Computed values

Q: What does PET-MAD-S 1.6 (machine-learned potential) give for ordered Hf1.5Zr0.5MoSi2 in #38?
A: The formation enthalpy is -0.85 eV atom⁻¹.

Task: estimate the PET-OMat-S (machine-learned potential) result for Hf2Si2W in #127.
Answer: formation enthalpy -0.71 eV atom⁻¹

Task: estimate the MS1 result for a two-dimensional crystal of I2N2S in #14 (1 layer) (remark: doubtful: it includes the strain energy of another functional's geometry).
Answer: formation enthalpy 0.60 eV atom⁻¹

Q: What does DFT-PBEsol give for CN2NbZr2 in #139?
A: The formation enthalpy is -1.48 eV atom⁻¹.

Task: estimate the DFT (r2SCAN) result for C2LuMn2 in #70.
Answer: formation enthalpy -0.25 eV atom⁻¹

Q: What does DFT (r2SCAN) give for a two-dimensional crystal of S2Se3TeZr3 in #8 (1 layer) (remark: doubtful: it includes the strain energy of another functional's geometry)?
A: The formation enthalpy is -1.55 eV atom⁻¹.

Q: What does r²SCAN+rVV10 give for Co4CuNi in #156?
A: The formation enthalpy is 0.01 eV atom⁻¹.

Q: What does DFT-PBEsol give for Hf3NZr6 in #36?
A: The formation enthalpy is -0.41 eV atom⁻¹.